Simulation summary

When neutral antisite C on the Si sublattice (C_Si) (site 3 of 4) in TaSi₄C₅ (P3m1, trigonal) (supercell of 40 atoms) is calculated with GFN1-xTB (tight binding), the density of states N(E) averaged over approximately EF ± 0.4 eV is 0.252 states/eV per atom.
When Ga on the Si site (Ga_Si) (next to 6 Mn and 3 Nb) in NbMnSi (P6̄2m, hexagonal) (doped with 11.1% gallium) is calculated with revTPSS, the density of states N(E) averaged over approximately EF ± 0.4 eV is 0.703 states/eV per atom, the spin polarization near the Fermi level is 15.41 %, the total magnetic moment per cell is 4.903 μ_B and the maximum atom-resolved spin moment is 1.227 μ_B.
When Sb substituting for Nb in HfNbS4 (P-3m1) (1 in 4) is calculated with r2SCAN+rVV10, the density of states N(E) averaged over approximately EF ± 0.4 eV is 0.232 states/eV per atom.
When Ag₂Ni₂Cd₃Sn₃ (Pm, monoclinic) is calculated with AM05, the density of states N(E) averaged over approximately EF ± 0.4 eV is 0.375 states/eV per atom.
We ran r2SCAN on Ag on the Pt site (Ag_Pt) in L11 PtCu (R3̄m, rhombohedral) (doped with 12.5% silver) and found that its density of states N(E) averaged over approximately EF ± 0.4 eV is 0.421 states/eV per atom.
We ran PBEsol on a neutral W vacancy defect (Vac_W) in alpha-WSi₂ (supercell of 27 atoms) and found that its density of states N(E) averaged over approximately EF ± 0.4 eV is 0.167 states/eV per atom.
When rock-salt SnP is calculated with PBE+D3(BJ), the density of states N(E) averaged over approximately EF ± 0.4 eV is 0.338 states/eV per atom, the Voigt–Reuss–Hill shear modulus is 44.52 GPa, the VRH Young's modulus is 112.6 GPa, the elastic stiffness c11 is 179.6 GPa, the elastic stiffness c12 is 29.69 GPa and the elastic stiffness c44 is 30.96 GPa.
We ran PBE on a neutral Ta vacancy in TaNbC2 (R-3m) (28-atom cell) and found that its density of states N(E) averaged over approximately EF ± 0.4 eV is 0.293 states/eV per atom.
When a neutral Ti vacancy defect (Vac_Ti) (next to 1 C and 2 N) in Ti₄CN (Cmmm, orthorhombic) (supercell of 24 atoms) is calculated with LDA, the density of states N(E) averaged over approximately EF ± 0.4 eV is 0.706 states/eV per atom.
When a substitutional Mn atom (Mn_Fe) in bcc Fe (doped with 12.5% manganese) is calculated with PBEsol, the density of states N(E) averaged over approximately EF ± 0.4 eV is 1.089 states/eV per atom, the spin polarization near the Fermi level is 41.53 %, the total magnetic moment per cell is 15.76 μ_B and the maximum atom-resolved spin moment is 2.073 μ_B.
When O on the N site (O_N) (site 1 of 3) in Hf₃CN₂ (P2/m, monoclinic) (1 out of 8) is calculated with PBEsol, the density of states N(E) averaged over approximately EF ± 0.4 eV is 0.266 states/eV per atom.
When La₂H₅ (I4₁/amd, tetragonal) is calculated with PBEsol, the density of states N(E) averaged over approximately EF ± 0.4 eV is 0.182 states/eV per atom.
We ran PBEsol on Al on the Co site (Al_Co) in WCoSi₄ (P4/mmm, tetragonal) (1 out of 4) and found that its density of states N(E) averaged over approximately EF ± 0.4 eV is 0.427 states/eV per atom.
When PdCuIn₄ (I422, tetragonal) is calculated with revPBE, the density of states N(E) averaged over approximately EF ± 0.4 eV is 0.421 states/eV per atom.
We ran PBE on Ta₃GeSi₅ (C2, monoclinic) and found that its density of states N(E) averaged over approximately EF ± 0.4 eV is 0.308 states/eV per atom.
When Sb substituting for Ge in Ge (Ia-3) (12.5% Sb) is calculated with PBEsol, the density of states N(E) averaged over approximately EF ± 0.4 eV is 0.348 states/eV per atom.
When Sr₆Ca₃La₅ (Pm, monoclinic) is calculated with WC, the density of states N(E) averaged over approximately EF ± 0.4 eV is 1.494 states/eV per atom and the mixing energy relative to Sr₃Ca₄ and Sr₃La₄ in the R3m structure is 44.33 meV per atom.
We ran PBE on rutile RuO₂ and found that its density of states N(E) averaged over approximately EF ± 0.4 eV is 0.616 states/eV per atom.
We ran rSCAN on BaCuRuAs₂ (I4̄m2, tetragonal) and found that its density of states N(E) averaged over approximately EF ± 0.4 eV is 0.719 states/eV per atom.
We ran rSCAN on SnMoS₂Se₂ (P3m1, trigonal) and found that its density of states N(E) averaged over approximately EF ± 0.4 eV is 0.169 states/eV per atom.
We ran r2SCAN+SOC on Cu₅AuSn₂ (Amm2, orthorhombic) and found that its density of states N(E) averaged over approximately EF ± 0.4 eV is 0.258 states/eV per atom.
We ran LDA on WMoSi₄ (Cmme, orthorhombic) and found that its density of states N(E) averaged over approximately EF ± 0.4 eV is 0.126 states/eV per atom.
When a neutral Te vacancy defect (Vac_Te) (next to 3 Nb) in NbWTe₄ (P6̄m2, hexagonal) (supercell of 24 atoms) is calculated with LDA, the density of states N(E) averaged over approximately EF ± 0.4 eV is 0.270 states/eV per atom.
When LiCdSn (P63/mmc) is calculated with WC, the density of states N(E) averaged over approximately EF ± 0.4 eV is 0.370 states/eV per atom.
We ran PBE on a neutral Rh vacancy defect (Vac_Rh) in RhPb₂ (I4/mcm, tetragonal) (supercell of 24 atoms) and found that its density of states N(E) averaged over approximately EF ± 0.4 eV is 0.601 states/eV per atom.
We ran PBEsol on Pt₃LiPd (P2/m, monoclinic) and found that its density of states N(E) averaged over approximately EF ± 0.4 eV is 0.825 states/eV per atom and its mixing energy relative to Pt₃Pd₂ and Pt₃Li₂ in the R3̄m structure is -64.53 meV per atom.
We ran AM05 on a neutral In interstitial in InTe (Fm-3m) (32-atom cell) and found that its density of states N(E) averaged over approximately EF ± 0.4 eV is 0.433 states/eV per atom.
When a freestanding sheet of Sn₂GeTe₅Se is calculated with PBEsol, the density of states N(E) averaged over approximately EF ± 0.4 eV is 0.500 states/eV per atom and the ΔE_mix vs. isostructural 2D Sn₂GeSe₆ and 2D Sn₂GeTe₆ is 15.76 meV per atom.
When WTi4C5 (R-3m) is calculated with LDA, the density of states N(E) averaged over approximately EF ± 0.4 eV is 0.261 states/eV per atom.
We ran r2SCAN+rVV10 on neutral antisite S on the Hf sublattice (S_Hf) (next to 3 Se and 3 Te) in Hf₂SSe₂Te (P3m1, trigonal) (supercell of 24 atoms) and found that its density of states N(E) averaged over approximately EF ± 0.4 eV is 0.116 states/eV per atom.
We ran LDA on Bi on the S site (Bi_S) (next to 1 Ta and 2 W) in TaNbW₂S₈ (Pmm2, orthorhombic) (doped with 6.25% bismuth) and found that its density of states N(E) averaged over approximately EF ± 0.4 eV is 0.391 states/eV per atom.
When Mo on the Re site (Mo_Re) in hexagonal ReB₂ (doped with 12.5% molybdenum) is calculated with LDA, the density of states N(E) averaged over approximately EF ± 0.4 eV is 0.235 states/eV per atom.